Compound & Space group & System & Functional & Remark & Result \\
\hline
fcc Ag & - & neutral Ag interstitial, 27-atom simulation cell & SCC-DFTB (tight binding) & - & density of states N(E) averaged over approximately EF ± 0.4 eV 0.297 states/eV per atom \\
Heusler LiPd2Ge & Fm-3m & neutral Ge antisite on the Pd site, 32-atom simulation cell & PBEsol & - & density of states N(E) averaged over approximately EF ± 0.4 eV 0.366 states/eV per atom \\
NbSi3C4 & P3m1 & - & rSCAN & - & density of states N(E) averaged over approximately EF ± 0.4 eV 0.287 states/eV per atom \\
CoRhCu2Al8 & P422 & - & optB88-vdW & - & density of states N(E) averaged over approximately EF ± 0.4 eV 0.458 states/eV per atom \\
Sr16GaHg15 & Fm-3m & - & PBE & - & density of states N(E) averaged over approximately EF ± 0.4 eV 0.693 states/eV per atom \\
NbWS4 & P-6m2 & neutral interstitial H, 24-atom simulation cell & GFN1-xTB (tight binding) & - & density of states N(E) averaged over approximately EF ± 0.4 eV 0.368 states/eV per atom \\
TiZrCN & R3m & - & r2SCAN & - & density of states N(E) averaged over approximately EF ± 0.4 eV 0.319 states/eV per atom \\
1T-NbSe2 & - & Bi substitutional on Nb, 11.1% Bi doping & optB88-vdW & doubtful: a reported test of magnetic order or of stability may not show what is said of it & density of states N(E) averaged over approximately EF ± 0.4 eV 0.443 states/eV per atom \\
Co2NiCu2Al5 & P4mm & Si substitutional on Al (site 2 of 5), 20% Si doping & LDA & - & density of states N(E) averaged over approximately EF ± 0.4 eV 0.408 states/eV per atom; near-EF spin polarization -1.60 %; net spin magnetisation per cell 0.529 μB; highest spin moment of any atom 0.370 μB \\
TaW2MoS8 & Pmm2 & - & PBE+D3(BJ) & - & density of states N(E) averaged over approximately EF ± 0.4 eV 0.216 states/eV per atom \\
1T-VS2 & - & P substitutional on S, sublattice concentration 1/18 & r2SCAN+D3(BJ) & - & density of states N(E) averaged over approximately EF ± 0.4 eV 0.601 states/eV per atom \\
CsCl-type RhAl & - & - & r2SCAN+SOC & - & density of states N(E) averaged over approximately EF ± 0.4 eV 0.278 states/eV per atom \\